DFT-PBEsol predicts that the band of the O-H stretch of OH bonded to Ge (one mode per cell) at the reacting site before the step Ge-O-H* + HfCl4 → Ge-O-HfCl3* + HCl (earlier: GeCl4 binds at O-H and loses Cl as HCl, then H2O replaces the grafted group's Cl with OH, releasing HCl (three times)) on hydroxylated (101) face of α-cristobalite SiO2 with 4.9 OH nm⁻² present as single silanols (cell covering 1.6 square nanometres) has an average length of the bonds undergoing the stretching vibration of 0.974 Å.